Simulation summary

Calculations on La2AcMnPO3Se in P4/nmm with HSE06 yield a ΔE_f of -2.75 eV atom⁻¹. Calculations on triclinic Cu4 Se5 W1 in No. 2 with r2SCAN+rVV10 yield a ΔE_f of -0.28 eV atom⁻¹. Calculations on LiMgSc5V2N8 in P3m1 with r2SCAN yield a ΔE_f of -1.66 eV atom⁻¹. Calculations on CrTiF8 in P-1 with r2SCAN+U+rVV10 yield a ΔE_f of -3.09 eV atom⁻¹. With r2SCAN+rVV10, we obtain for CmPS3 in P21/c a ΔE_f of -1.17 eV atom⁻¹. With r2SCAN+rVV10, we obtain for InAlNbSe5 in P63mc a ΔE_f of -0.81 eV atom⁻¹. With r2SCAN+U, we obtain for monoclinic Mo1 O5 V2 in No. 12 a ΔE_f of -2.12 eV atom⁻¹. Calculations on rhombohedral Co3 Mo1 Ni3 in No. 146 with r2SCAN yield a ΔE_f of 0.06 eV atom⁻¹. With r2SCAN, we obtain for cubic Nb4 Si3 in No. 220 a ΔE_f of -0.52 eV atom⁻¹. Calculations on orthorhombic Mg1 S2 Zn1 in No. 26 with r2SCANh yield a ΔE_f of -1.34 eV atom⁻¹. Calculations on Mn2Au2O5 in R-3m with r2SCAN+U yield a ΔE_f of -0.95 eV atom⁻¹. With r2SCAN, we obtain for triclinic B46 C13 in No. 1 a ΔE_f of -0.11 eV atom⁻¹. Calculations on monoclinic As6 Ge3 S1 in No. 10 with r2SCAN+rVV10 yield a ΔE_f of -0.09 eV atom⁻¹. With r2SCAN, we obtain for monoclinic Al1 N2 O1 P1 in No. 9 a ΔE_f of -1.62 eV atom⁻¹. Calculations on Zn2MoO5 in C2/c with r2SCAN yield a ΔE_f of -1.82 eV atom⁻¹. With r2SCAN, we obtain for monoclinic N8 Nb4 Zr3 in No. 10 a ΔE_f of -1.50 eV atom⁻¹. With r2SCAN, we obtain for cubic Na3 Sb2 Tm1 in No. 206 a ΔE_f of -0.80 eV atom⁻¹. With r2SCAN+rVV10, we obtain for monoclinic Ru1 S1 Te1 in No. 4 a ΔE_f of -0.51 eV atom⁻¹. Calculations on monoclinic Be4 S4 Sn1 in No. 8 with r2SCAN+rVV10 yield a ΔE_f of -1.07 eV atom⁻¹. With r2SCAN, we obtain for NaCuF3 in P-1 a ΔE_f of -2.33 eV atom⁻¹. With r2SCAN, we obtain for Li5Cd4Al2VS12 in C2 a ΔE_f of -1.17 eV atom⁻¹. With r2SCAN, we obtain for Mn2Pd in Cmmm a ΔE_f of -0.35 eV atom⁻¹. Calculations on triclinic Cd1 Cs3 N1 O5 in No. 2 with r2SCAN yield a ΔE_f of -1.11 eV atom⁻¹. With r2SCAN+rVV10, we obtain for monoclinic Ni1 Se6 Sn1 Y2 in No. 14 a ΔE_f of -1.23 eV atom⁻¹.